DFT-r2SCAN predicts that Ti₄IrRh in No. 123 has a volume of 15.2 Å^3/atom.
DFT-r2SCAN gives Zr₄SiC₂ in No. 63 a volume of 16.2 Å^3/atom.
GAM predicts that LaYCd₆ in No. 123 has a volume of 25.6 Å^3/atom.
DFT-HSE06 predicts that Ba3SrO4 in Cmmm has a volume of 20.1 Å^3/atom.
DFT-r2SCAN gives In₂Ga₂P₃As in No. 8 a volume of 23.6 Å^3/atom.
rev-vdW-DF2 predicts that Th₃ZrN₄I₄ in No. 107 has a volume of 25.1 Å^3/atom.
DFT-PBEsol predicts that Au₃AgIn₃Sn in No. 25 has a volume of 20.5 Å^3/atom.
SevenNet-0 (machine-learned potential) gives Ca₃Ag₂F₈ in No. 10 a volume of 19.0 Å^3/atom.